DFT results

Task: estimate the DFT (r2SCAN) result for Ag at the Cu(111)/α-Al2O3(0001) coincidence interface with Al-terminated α-Al2O3 (substituting for Cu 1.6 Å from the interface plane, one solute atom per 0.72 nm², matched at 13:4 surface cells, rotated by 13.9°, Al2O3 strained by -4.2% and -4.2%) (remark: not checked against measurements; an idealized interface, with no sites tried inside the Al2O3; the cell's two interfaces act on each other across the thin layer).
Answer: segregation energy relative to a substitutional site in bulk Cu (negative = favorable segregation) -0.28 eV

Task: estimate the transition-state theory on r²SCAN+rVV10 result for RuO4 adsorbed on a full inhibitor layer of HCOOH (bound by HCOOH + OH* → CHO2* + H2O; 4.1 per nm²), less one molecule per cell, on non-crystalline SiO2 with 4.1 surface OH groups per square nanometer (1.45 nm² cell) (remark: not checked against measurements; one patch of a glass that a learned potential made; the slab has a lower form; with estimated vibrations).
Answer: activation energy of non-dissociative desorption at 250 °C (Arrhenius) 0.61 eV, log10 of the prefactor of molecular desorption in s⁻¹ at 250 °C 15.4, 150 °C rate constant for desorption as the intact molecule, as log10(k/s⁻¹) 8.2, 250 °C rate constant for desorption as the intact molecule, as log10(k/s⁻¹) 9.6 and 350 °C rate constant for desorption as the intact molecule, as log10(k/s⁻¹) 10.5

Q: What does rev-vdW-DF2 give for CN(ads) on CoAl(110), mixed Al–Co termination (0.91 nm² cell)?
A: The work function at a coverage of 1.1 per nm² is 5.22 eV, the average Bader charge per adsorbate at a coverage of 1.1 nm⁻² is -1.13 e, the work function at a coverage of 2.2 per nm² is 5.41 eV, the average Bader charge per adsorbate at a coverage of 2.2 nm⁻² is -1.12 e, the work function at a coverage of 3.3 per nm² is 5.56 eV and the average Bader charge per adsorbate at a coverage of 3.3 nm⁻² is -1.11 e.

Q: What does ωB97M-V//ωB97X-D3(BJ) give for the gas-phase ion-pair formation e⁻ + Zr(NMe2)(OH) → Zr(NMe2)⁺ (rearranged) + OH⁻ + e⁻ (remark: not checked against measurements; a ground state's spin is unsure; spin-contaminated)?
A: The thermochemical threshold at 0 K is 9.47 eV.

Q: What does ωB97X-D3(BJ) give for gaseous InMe(OH) (name: hydroxo(methyl)indium)?
A: The In–C distance is 2.185 Å, the In–O distance is 2.010 Å and the C–In–O valence angle is 111 deg.

Q: What does r²SCAN+rVV10//PBE0-D3(BJ) give for the gas-phase reaction cyclo[C(CH(CH3)2)CH2CH2CH(CH3)CH2CH] → cyclo[C(C(CH2)(CH3))CH2CH2CH(CH3)CH2CH] + H2 (remark: not checked against measurements)?
A: The reaction enthalpy at 298 K is 106.4 kJ mol⁻¹.

Task: estimate the RPBE result for the Σ73 (830)[001] symmetric tilt grain boundary in fcc Rh (remark: not checked against measurements).
Answer: work of separation 3.12 J/m^2

Q: What does harmonic transition-state theory on RPBE//rev-vdW-DF2 give for the reaction Ti(N(CH3)2)N* → TiN* + N(CH3)2* on N/Ti-terminated TiN(100)?
A: The log10 of the forward rate coefficient in s⁻¹ at 200 °C is -6.5, the log10 of the forward rate coefficient in s⁻¹ at 300 °C is -3.1, the log10 of the forward rate coefficient in s⁻¹ at 400 °C is -0.7 and the log10 of the reverse rate constant in s⁻¹ at 300 °C, per site at unit coverages is 5.0.

Task: estimate the LAK on r²SCAN geometries result for an O atom (neighbours Ga at 1.81 Å (which has 4 O), Zn at 1.91 Å (4 O), In at 2.13 Å (5 O); 2.66 Å from the defect) at interstitial H (charge -1; as H on metal; nearest metals In at 1.8 Å, Zn at 2.7 Å, Zn at 2.7 Å, Ga at 2.9 Å and Ga at 3.3 Å) in low-density non-crystalline InGaZnO4 (mass density 5.24 g/cm³) (remark: such values missed their lab check; a learned potential made the glass; usually not the lowest form at this charge).
Answer: ¹⁷O quadrupole coupling C_Q (eQV_zz/h) 4.26 MHz and η (EFG) 0.77

Task: estimate the DFT (r2SCAN) result for an O_{i}-C_{Al} pair in alpha-Al2O3 in R-3c (charge +2, C1 symmetry, local vibrational mode: the 5th highest of 5) (remark: its lab check passed, but had no case like this; may lie within the host's longitudinal optical band).
Answer: harmonic frequency 911 cm-1 and harmonic frequency ω with the defect oxygen atom labeled as ¹⁸O instead of ¹⁶O 903 cm-1

Q: What does r²SCAN + Landauer transport give for an hcp Re bicrystal boundary of symmetric tilt type, GB plane (10-12), tilt axis [1-210] (remark: this method missed its lab check)?
A: The RA is 0.628 fΩ m², the mean reflection coefficient for electrons is 45.3 % and the area-normalized Landauer conductance is 0.7217 ×10¹⁵ S/m².

Q: What does PBE0-D3(BJ)//ωB97X-D3(BJ) give for gaseous IrCl2I (remark: the singlet is spin-contaminated, so the true gap may be twice this; strong spin-orbit coupling is left out)?
A: The singlet energy relative to the triplet is 24.1 kJ mol⁻¹.

Q: What does transition-state theory on r²SCAN+rVV10 give for the reaction [C5H7O2]* + HfCp(NMe2)3 → NMe2* + [C5H7O2]Hf(C5H5)(NMe2)2* (HfCp(NMe2)3 = (cyclopentadienyl)tris(dimethylamido)hafnium) at a full inhibitor layer of acetylacetone (enol) (bound by Hacac + OH* → C5H7O2* + H2O; 3.3 per nm²), less one molecule per cell, on non-crystalline HfO2 with 6.7 surface OH groups per square nanometer (1.19 nm² cell, gas at 10 Pa) (remark: not checked against measurements; a higher saddle may lie on the way; from a constrained structure, not a true saddle; one patch of a glass that a learned potential made; other bonds change too; with estimated vibrations)?
A: The log10 of the net rate per site in s⁻¹ at 150 °C, ignoring competing reactions is -26.6, the log10 of the net rate per site in s⁻¹ at 250 °C, ignoring competing reactions is -22.5 and the log10 of the net rate per site in s⁻¹ at 350 °C, ignoring competing reactions is -19.6.

Q: What does ωB97M-V//ωB97X-D3(BJ) give for the gas-phase dissociation P(tBu) → P + tBu (remark: not checked against measurements)?
A: The D_0 is 2.43 eV.

Q: What does ωB97M-V/SMD//B3LYP-D4 give for the second transition state (TS2) in the mechanism by which HF cleaves the Si–O bond of Si(OSiH3)(OH)2-OH (a cluster representing SiO2) in water (3 further explicit waters, etchant at 1 mol/L, associative path; at this point: H transfer)?
A: The Wiberg bond index of the Si–O bond to the leaving group is 0.74, the intrinsic atomic orbital partial charge on the central silicon atom is 1.91 e and the IAO partial charge of the leaving oxygen atom is -0.94 e.

Task: estimate the RPBE//rev-vdW-DF2 result for the reaction cyclo[CH(SiCl)CHCHCHCH]* → cyclo[CH(Si)CHCHCHCH]* + Cl* on Si-terminated NiSi2(111) (remark: not checked against measurements).
Answer: energy change of the surface reaction, each species adsorbed on its own -0.09 eV

Task: estimate the r²SCAN+rVV10 result for tetrakis(dimethylamido)hafnium adsorbed on a full inhibitor layer of butylphosphonic acid (bound by BuPO3H2 → PC4H10O3* + ½ H2; 5.4 per nm²), less one molecule per cell, on clean copper (111) surface (1.48 nm² cell) (remark: not checked against measurements; the reference layer relaxed to a lower form).
Answer: E_ads of the molecule (negative = bound) -0.55 eV

Q: What does r²SCAN+rVV10 give for polar orthorhombic (Pca21) Hf0.5Zr0.5O2 with Mg on 6.25% of the cation sites and compensating vacancies on 3.12% of the O sites ((111) film at +2% biaxial strain, one quasi-random Hf15Zr15Mg2O62 cell) (remark: not checked against measurements)?
A: The unit-cell edge length a is 5.267 Å, the b lattice parameter is 5.089 Å and the c-axis length is 5.089 Å.

Task: estimate the r²SCAN+rVV10//rev-vdW-DF2 result for the MoF6* + Si* -> MoF5* + SiF* step on the Si-terminated Mo3Si(110) slab (remark: this method puts whole depositions too far uphill).
Answer: energy change of the surface reaction, each species adsorbed on its own -1.07 eV

Task: estimate the r²SCAN+rVV10 result for wurtzite AlN with Zr on 6.25% of the cation sites and compensating vacancies on 2.08% of the cation sites (stress-free, one quasi-random Al44Zr3N48 cell).
Answer: ε⊥(0) relative to c at fixed strain 8.35 and clamped static relative permittivity along the c axis 11.66

Task: estimate the PBEsol (partly with r²SCAN force constants) + T-matrix and Boltzmann transport result for Mn on C's site in diamond (C) (charge -1, no free-carrier scattering, 1e20 defects/cm³) (remark: the same calculation in r2SCAN missed its lab check on dopants that give free carriers; from a small supercell, whose images affect the defect strongly).
Answer: lattice thermal conductivity at 300 K with defect scattering from the mass difference only 688 W m⁻¹ K⁻¹ and lattice thermal conductivity at 300 K with defect scattering from force-constant changes only 970 W m⁻¹ K⁻¹

Q: What does LDA on r²SCAN+rVV10 geometries give for a N vacancy at the 180° domain wall on (21-30) in wurtzite GaN (an IDB* with a kink every 2½ cells, whose step moves those kinks, charge +1, one defect per 87 Å² of wall) (remark: not checked against measurements; uncorrected for its images' field, which can attract the wall)?
A: The energy barrier for the DW to step through the point defect, easy direction of motion is 0.719 eV, the activation energy for the domain wall to step through the defect (harder direction) is 0.720 eV, the overall migration barrier of the domain wall past the defect in the easier direction is 1.450 eV and the Ea for domain-wall motion past the defect (overall, hard direction) is 1.450 eV.

Q: What does ωB97M-V//ωB97X-D3(BJ) give for the gas-phase dissociation InCl3(py)⁺ → InCl2(py) + Cl⁺ (py: pyridine) (remark: not checked against measurements)?
A: The energy change on dissociation at 0 K is 7.34 eV.

Task: estimate the ωB97M-V/SMD//B3LYP-D4 with no outer waters result for the equilibrium in water between reactants [Cu(H2O)4]⁺ + C3H4N2 and products [Cu(C3H4N2)(H2O)3]⁺ + H2O (ligand, in any protonation state: pyrazole) (remark: this method missed its lab check; the method's mean absolute error on like measurements is 8.1 log units).
Answer: log₁₀ K_bind (25 °C) 4.6 and ΔG°_rxn(25 °C) -26.1 kJ mol⁻¹